Q: What does r2SCAN+rVV10 give for La4AsTeSe2 (P2/m)?
A: The stiffness coefficient c44 is 57.9 GPa, the stiffness coefficient c55 is 57.4 GPa, the stiffness coefficient c66 is 39.9 GPa, the stiffness coefficient c15 is -25.6 GPa, the stiffness coefficient c25 is 25.6 GPa and the stiffness coefficient c35 is 0.8 GPa.

Q: What does DFT-r2SCAN give for Ho(SeO3)Cl (Pnma)?
A: The stiffness coefficient c11 is 39.0 GPa, the stiffness coefficient c12 is 12.8 GPa, the stiffness coefficient c13 is 39.9 GPa, the stiffness coefficient c22 is 176 GPa, the stiffness coefficient c23 is 27.9 GPa and the stiffness coefficient c33 is 121 GPa.

Q: What does DFT-r2SCAN give for Pt5InBi (P4/mmm)?
A: The stiffness coefficient c11 is 218 GPa, the stiffness coefficient c12 is 149 GPa, the stiffness coefficient c13 is 146 GPa, the stiffness coefficient c33 is 212 GPa, the stiffness coefficient c44 is 46.3 GPa and the stiffness coefficient c66 is 84.9 GPa.

Task: estimate the r2SCAN+U result for Na2BaCoV2O8 (P-3).
Answer: stiffness coefficient c11 130 GPa, stiffness coefficient c12 67.7 GPa, stiffness coefficient c13 45.6 GPa, stiffness coefficient c33 135 GPa, stiffness coefficient c44 32.4 GPa and stiffness coefficient c14 -6.0 GPa